Q: What does r2SCAN give for a (100)-oriented surface of tetragonal Mn1 Nb2 Si2 (P4/mbm) (film thickness 9.5 Å) (remark: not the ground state)?
A: The surface formation energy is 2.7 J m-2.

Q: What does HSE06 give for a (101)-oriented surface of tetragonal Ba2 Ca1 Cu2 O6 Zn1 (P4/mmm) (film thickness 11.0 Å)?
A: The near-Fermi-level density of states (DOS, window half-width ≈ 0.2 eV) is 0.079 states/eV per atom.

Task: estimate the rVV10 result for a sheet of CoTeI (Pmmn) (3 layers).
Answer: energy of cleavage 0.4 J m-2

Task: estimate the rev-vdW-DF2 result for monoclinic Ga4 S1 Se2 Te1 (Pm).
Answer: average electron effective mass 0.14 m0

Q: What does r²SCAN+D4 give for a neutral P vacancy (next to 1 Al, 1 Ga and 2 In) in InGa2Al2P5 (Cm) (30-atom cell)?
A: The total spin magnetic moment of the cell is 1 μ_B and the maximum spin magnetic moment on a single atom is 0.174 μ_B.

Q: What does HSE06 give for arsenic at the silicon position in cubic Ir1 Pt1 Si1 (F-43m) (substituted fraction x = 1/8)?
A: The ΔE<sub>sub</sub> is 1.5 eV.

Q: What does HISS+SOC give for a (010)-oriented surface of monoclinic Al1 As2 Ga3 N2 (Cm) (film thickness 3.5 Å) (remark: doubtful: this k-mesh is coarse for a metal)?
A: The electron affinity χ is 2.8 eV.

Task: estimate the PET-OMAD-S (machine-learned potential) result for triclinic Au4 In1 Pd2 Sn7 (P1).
Answer: modulus of rigidity (Hill average) 17.96 GPa, Hill-averaged Young's modulus 49.90 GPa, highest Gamma-point phonon wavenumber of the calculated cell 186.3 cm-1, polycrystalline Poisson's ratio ν (Hill average) 0.390, polycrystalline longitudinal sound velocity 3.106 km/s and transverse elastic wave velocity in the polycrystal 1.321 km/s

Q: What does PBEsol give for Co substituting for Al in γ′-Ni3Al (Pm-3m) (1 in 8)?
A: The near-Fermi-level density of states (DOS, window half-width ≈ 0.4 eV) is 0.953 states/eV per atom, the spin polarisation in the vicinity of the Fermi level is -33.15 %, the total spin magnetic moment of the cell is 9.1 μ_B and the maximum spin magnetic moment on a single atom is 1.948 μ_B.

Task: estimate the SG4 result for orthorhombic Ag2 Ge1 K2 Se4 (Fddd).
Answer: calculated E<sub>g</sub> 1.1 eV
In experiments on Ag2 Ge1 K2 Se4 (orthorhombic), the band gap is 2.0 eV.

Task: estimate the r2SCAN result for silicon at the carbon position in cubic C1 Co3 Ga1 (Pm-3m) (substituted fraction x = 1/7).
Answer: a 3.734 Å, average distance from the dopant site to its 6 nearest neighbors 2.212 Å and relative change in volume per atom 3.106 %

Task: estimate the EAM (force field) result for a (11-20)-oriented surface of hexagonal Ag1 Al1 Co2 (P-6m2) (film thickness 6.7 Å).
Answer: surface formation energy 1.4 J m-2

Q: What does r²SCAN+D3(BJ) give for a (100)-oriented surface of tetragonal Al1 Ti5 Zn2 (I4/mmm) (film thickness 4.0 Å) (remark: doubtful: it includes the strain energy of another functional's geometry)?
A: The surface formation energy is 2.1 J m-2.

Task: estimate the r²SCAN+rVV10 result for the neutral strontium vacancy in monoclinic Ag1 Cr1 Se3 Sr1 (P2<sub>1</sub>/m) (cell size N<sub>atoms</sub> = 24) (remark: doubtful: the moment doesn't fit the electron count, so bands are partly filled on this k-mesh).
Answer: total spin magnetic moment of the cell 10.9 μ_B and maximum spin magnetic moment on a single atom 3.099 μ_B

Q: What does r2SCAN give for a (111)-oriented surface of cubic B1 Co6 Ta2 (Fm-3m) (film thickness 8.5 Å)?
A: The magnetization M is 0.3 μB/atom.

Task: estimate the BLYP result for the (010) surface of Sr3SSe2 (Immm) (9.2 Å film).
Answer: calculated E<sub>g</sub> 2.5 eV

Q: What does HSE06 give for a (100)-oriented surface of tetragonal In2 La1 Ni9 (P4/mbm) (film thickness 12.3 Å)?
A: The calculated E<sub>g</sub> is 0.0 eV.

Q: What does SevenNet-0 (machine-learned potential) give for chromium at the niobium position in cubic Nb1 Ni4 Rh1 (F-43m) (substituted fraction x = 1/4)?
A: The ΔE<sub>sub</sub> is 2.0 eV.

Task: estimate the LDA result for the (110) surface of CsVSe3 (C2221) (12.9 Å film).
Answer: WF 3.9 eV

Task: estimate the HSE06 result for a neutral phosphorus antisite on the cadmium site in triclinic barium cadmium diphosphate (BaCdP<sub>2</sub>O<sub>7</sub>) (P-1) (44-atom supercell, referenced to the pure elements).
Answer: E<sub>f</sub> 3.2 eV

Q: What does LDA give for a (010)-oriented surface of monoclinic In5 N2 P3 (Cm) (film thickness 7.8 Å)?
A: The ionization potential is 5.4 eV.

Q: What does r2SCAN give for MnCo6P4 (P-6m2)?
A: The near-Fermi-level density of states (DOS, window half-width ≈ 0.4 eV) is 0.486 states/eV per atom, the spin polarisation in the vicinity of the Fermi level is -26.87 % and the maximum spin magnetic moment on a single atom is 3.972 μ_B.

Task: estimate the PBEsol+DMFT result for cubic B1 Co6 Sn2 (Fm-3m).
Answer: largest persistent d-electron local moment in the paramagnet 0.339 μ_B, largest instantaneous d-shell magnetic moment 1.444 μ_B and m*/m<sub>band</sub> 1.693

Task: estimate the r2SCAN result for a (11-20)-oriented surface of hexagonal Al1 Hf1 Ni1 Pd1 (P-6m2) (film thickness 6.2 Å).
Answer: avg. NN distance r<sub>NN</sub> 2.506 Å, film thickness measured between the outermost atomic centers 4.277 Å and shortest interatomic contact 2.424 Å